Computed values

CaMnCuC (P4/nmm, no. 129); r²SCAN; plasma frequency: 3.25 eV; rms Fermi velocity: 4.11 ×10⁵ m/s; resistivity times mean free path: 20.9 ×10⁻¹⁶ Ω m²; lowest plasma frequency: 1.95 eV; highest plasma frequency: 3.74 eV; resistivity times mean free path along best axis: 16.7 ×10⁻¹⁶ Ω m²
Y8NSe3S4 (R-3m, no. 166); r²SCAN; plasma frequency: 3.06 eV; rms Fermi velocity: 4.67 ×10⁵ m/s; resistivity times mean free path: 26.6 ×10⁻¹⁶ Ω m²; lowest plasma frequency: 3.01 eV; highest plasma frequency: 3.17 eV; resistivity times mean free path along best axis: 25.6 ×10⁻¹⁶ Ω m²
TiRhPdZn (F-43m, no. 216); r²SCAN; plasma frequency: 4.53 eV; rms Fermi velocity: 3.73 ×10⁵ m/s; resistivity times mean free path: 9.48 ×10⁻¹⁶ Ω m²
ZrNiPdSn (F-43m, no. 216); r²SCAN; plasma frequency: 4.02 eV; rms Fermi velocity: 4.82 ×10⁵ m/s; resistivity times mean free path: 14.9 ×10⁻¹⁶ Ω m²